| Crystal | Symmetry | System | Functional | Remark | Result |
|---|---|---|---|---|---|
| amorphous InGaZnO4 (cooled at 3 K/ps) | - | O atom (bonded to 1 Ga and 2 Zn; 3.65 Å from the defect) at an O vacancy (charge 0; the missing O was bonded to 1 In and 2 Ga; nearest metals Ga at 1.5 Å, Ga at 1.7 Å, In at 2.4 Å, In at 3.2 Å and Ga at 3.6 Å) | HSE06 on r²SCAN geometries | such values missed their lab check; a learned potential made the glass | NQCC C_Q for ¹⁷O 4.89 MHz |
| reaction 1/2 [NiCl2]2(g) + 3/2 SiH4(g) → NiSi(s) + 1/2 SiCl4(g) + 3 H2(g) | - | - | RPBE//rev-vdW-DF2 | this method missed its lab check, putting depositions too far uphill | ZPE-uncorrected reaction energy (electronic energies only) -2.94 eV; reaction free energy at 200 °C with each gas at 1 bar -3.49 eV; reaction free energy at 300 °C with each gas at 1 bar -3.59 eV; reaction free energy at 400 °C with each gas at 1 bar -3.69 eV |
| amorphous Si$_3$N$_4$ slab with NH$_2$ and NH densities of 4.3 and 4.3 nm⁻² bearing the N-MoOF$_3$* species left when MoOF$_4$ reacts with N-H* and gives off HF | - | reaction MoOF3* + H2 → MoHOF2* + HF, 1.16 nm² cell, gas at 10 Pa | transition-state theory on r²SCAN+rVV10 | not checked against measurements; an unconfirmed saddle; its edge-sharing tetrahedra may be unusually reactive; one patch of a glass that a learned potential made; the slab has a lower form; with estimated vibrations | Arrhenius activation energy E$_a$ with the adsorbed state as initial state, T = 250 °C 1.57 eV; log₁₀ of the Arrhenius prefactor for the surface reaction starting from the adsorbed state, in s⁻¹, at 250 °C 11.9; decadic logarithm of the rate coefficient in s⁻¹ for reaction out of the adsorbed state at 250 °C -3.2; base-10 logarithm of the reverse rate coefficient in s⁻¹ at 250 °C 7.3; log10 of the reaction probability at 250 °C -16.3 |
| iridium | Fm-3m | Sb substituting for Ir at an intrinsic stacking fault (ISF) on (111) | r2SCAN | this method missed its lab check | Δγ per 1% of sites (dilute random solution estimate) -17.7 mJ/m² |
| vacuum-separated ZrO$_2$ (100) slab containing 6 cation planes and constructed from the non-centrosymmetric orthorhombic structure (space group Pca2_1) | - | polar axis c, with 2 × (O added as a peroxide) on each face per 26 Å² cell | HSE06 on r²SCAN+rVV10 geometries | not checked against measurements; the k-mesh can miss a band edge | depth of the bulk conduction band minimum below the mean vacuum level of the two faces 4.38 eV |
| otherwise H-covered Si(001)-2×1 | - | reaction CH3* + H* → CH4(g) (recombinative desorption) at neighbouring atoms of two dimers in one row (Si-CH3 and Si-H), 2.36 nm² cell | r²SCAN+rVV10 | - | ΔE$_{ZPE}$ of activation -0.12 eV |
| monoclinic HfO$_2$(-111) hydroxylated to 2.3 bridged and 2.3 terminal OH groups/nm² | - | C atom (in C8H20HfN2; bonded to 2 H, N and C; one of 4 alike) of the adsorbed product of the step O-H* + O-Hf(NEt2)3* → (O)2Hf(NEt2)2* + HNEt2 (earlier: Hf(NEt2)4 binds at O-H and loses NEt2 as HNEt2), coverage 0.76 per nm² | r²SCAN ΔSCF on r²SCAN+rVV10 geometries | not checked against measurements; the product may have lower forms | core-level C 1s binding-energy shift (relative to C bonded to 2 H, N and C in gaseous Hf(NEt2)4) -0.50 eV; initial-state part of the C 1s shift (relative to C bonded to 2 H, N and C in gaseous Hf(NEt2)4) 0.39 eV; final-state (screening) part of the C 1s shift (relative to C bonded to 2 H, N and C in gaseous Hf(NEt2)4) -0.89 eV |
| interstitial H near the interface of pseudomorphic Al0.25Ga0.75N on GaN(0001) | - | 2.5 Å into the Al0.25Ga0.75N from interface 1, the Ga face, (0001), of GaN against Al0.25Ga0.75N, bonded to 1 N at charge +1, bonded to 3 Ga at charge -1 | HISS | one site in one model; the same calculation in HSE06 missed its lab check | effective U for charge state 0 -1.83 eV |
| gaseous MoO(NMe2)2⁺ | - | doublet, cation of: bis(dimethylamido)oxomolybdenum | ωB97X-D3(BJ) | - | zero-point energy 4.615 eV |
| otherwise clean Ge(001)-2×1, with its top layer of Si | - | reaction Cl* + H* → HCl(g) (recombinative desorption) at the two atoms of one dimer (Si-Cl and Si-H), 2.56 nm² cell | rev-vdW-DF2//r²SCAN+rVV10 | not checked against measurements | E$_{rxn}$ to fully separated products 2.62 eV; reaction energy with products still adsorbed 2.45 eV; product desorption energy 0.16 eV |
| gaseous Si(NMe2)3 | - | name: tris(dimethylamido)silicon | ωB97M-V//ωB97X-D3(BJ) | - | Si 3p contribution to the hole orbital after ionisation without geometry relaxation 35 %; N 2p contribution to the hole orbital after ionisation without geometry relaxation 29 %; Si 3s contribution to the hole orbital after ionisation without geometry relaxation 18 %; H 1s contribution to the hole orbital after ionisation without geometry relaxation 5 %; C 2p contribution to the hole orbital after ionisation without geometry relaxation 5 %; residual weight of the vertically ionized orbital after projecting out the occupied free-atom shells 4 % |
| gas-phase abstraction reaction of H atoms with WO$_2$Cl$_2$ to give WO$_2$Cl and HCl | - | - | ωB97X-D3(BJ) | - | activation entropy at 298 K and 1 bar relative to the separated reactants on the doublet surface -86.7 J/(mol K); ΔZPVE from the separated reactants to the doublet TS 10.9 kJ mol⁻¹ |
| TiF$_3$(OH) → TiF$_3$ + OH (gas phase) | - | - | CCSD(T)//ωB97X-D3(BJ) | not checked against measurements | energy required to break the bond at T = 0 K 4.66 eV |
| amorphous ZrO2 on amorphous Al2O3 | - | Al atom (bonded to 5 O at 1.83 to 1.95 Å; 4.4 Å from the defect's centre; 1.0 Å into the amorphous Al2O3 from the interface) at interstitial H (charge +1; 2.2 Å into the amorphous Al2O3 from the interface) in a stack | HSE06 ΔSCF | atoms' shifts narrowly missed their lab check; one small model of the interface; includes a wider rearrangement of the stack; the frozen core made Al's shifts 12% off in test molecules | ΔE$_B$(Al 2p) relative to the same atom in the defect-free system 0.11 eV |
| single Re atom on defective monolayer h-BN (free-standing, single N vacancy) | - | - | RPBE on r²SCAN+rVV10 geometries | the same calculation in r2SCAN+rVV10 missed its lab check | energy relative to an adatom on the pristine sheet at its deepest site -4.92 eV; energy relative to an adatom on the pristine sheet at the transition state for passing through -1.13 eV |
| SiClF$_2$ adsorbate on CoSi$_2$(111), Si-terminated | - | - | RPBE//rev-vdW-DF2 | the same calculation in rev-vdW-DF2 missed its lab check | energy of formation from HF(g), SiH$_4$(g), HCl(g) and H$_2$(g) -3.33 eV |
| vanadium aluminum carbide | P6$_3$/mmc | H at a vacancy trap on the C sublattice | r2SCAN | not checked against measurements | log10 of the vacancy-to-host-atom ratio at which half of the hydrogen is trapped at 100 °C -16.6; log10 of the vacancy-to-host-atom ratio at which half of the hydrogen is trapped at 400 °C -9.3; log10 of the vacancy-to-host-atom ratio at which half of the hydrogen is trapped at 800 °C -5.9 |
| the gas-phase reaction Ta(iBu)Cl4 → TaCl4 + iBu | - | - | a collision-limit estimate on CCSD(T)//PBE0-D3(BJ) | not checked against measurements | upper limit of log10 k∞ (k∞ in s⁻¹) at 200 °C -4.3; upper limit of log10 k∞ (k∞ in s⁻¹) at 300 °C 0.0; upper limit of log10 k∞ (k∞ in s⁻¹) at 400 °C 2.9 |
| rutile germanium oxide | P4$_2$/mnm | point defect $\mathrm{Ti_{Ge}}$, in its lowest form at each charge | HSE06 | not checked against measurements | (0/-1) thermodynamic transition level above the valence band edge 3.59 eV; pressure coefficient of the energy separation from the VBM up to the (0/-1) level 17 meV/GPa; pressure coefficient of the (0/-1) transition level relative to the conduction band, as depth below the CBM 36 meV/GPa |
| elementary step CHC(O)O* + O* → CC(O)O* + OH* on Mo(110) | - | - | harmonic transition-state theory on r²SCAN+rVV10//rev-vdW-DF2 | the same calculation in rev-vdW-DF2 missed its lab check on barriers | 200 °C forward rate constant per site at unit coverages, log10(k/s⁻¹) -1.5; 300 °C forward rate constant per site at unit coverages, log10(k/s⁻¹) 0.9; 400 °C forward rate constant per site at unit coverages, log10(k/s⁻¹) 2.6; log10(k$_{rev}$/s⁻¹) at 300 °C, per site at unit coverages 8.4 |
| gaseous SeHBr | - | name: bromohydridoselenium | PBE0-D3(BJ)//ωB97X-D3(BJ) | not checked against measurements | vertical ionization potential 9.22 eV; adiabatic IP 9.16 eV; electron affinity at the fixed neutral geometry 0.72 eV; adiabatic electron affinity 1.87 eV; negative-ion vertical detachment energy 3.02 eV |
| reaction Ti(CH3)Cl3* + SiH3* → Ti(CH3)Cl2* + SiH3Cl* on Si-terminated C49-TiSi2(021) (axes a < c < b) | - | - | rev-vdW-DF2 | the barrier may be too low, as DFT didn't follow the whole path; DFT didn't follow the whole path | Ti-Cl separation at the saddle point for the dissociating bond 3.04 Å; Cl···Si distance in the TS geometry (bond making) 2.29 Å; imaginary frequency of the transition state (magnitude, rigid slab) 76 1/cm; transition-state net Bader charge of the adsorbate -0.48 e; zero-point vibrational energy correction to the forward reaction barrier -0.02 eV |
| amorphous In-Ga-Zn oxide (In:Ga:Zn = 3:1:2) | - | Zn atom (bonded to 4 O; to 5 O without the defect; 3.34 Å from the defect) at an O vacancy holding two H (charge 0; as two H on metals; the missing O was bonded to 2 In, 1 Ga and 1 Zn; nearest metals In at 2.1 Å, In at 2.1 Å, Ga at 2.3 Å, Zn at 2.8 Å and Ga at 3.3 Å) | LAK on r²SCAN geometries | such values missed their lab check; a learned potential made the glass; includes a lasting rearrangement of the glass | ⁶⁷Zn quadrupole coupling C_Q (eQV_zz/h) -26.4 MHz |
| the gas-phase ligand exchange AlH(CH3)2 + BCl3 → AlH(CH3)Cl + BCl2CH3 | - | - | CCSD(T)//ωB97X-D3(BJ) | not checked against measurements | enthalpy of activation at 298 K (singlet pathway, from separated reactants) 7.1 kJ mol⁻¹ |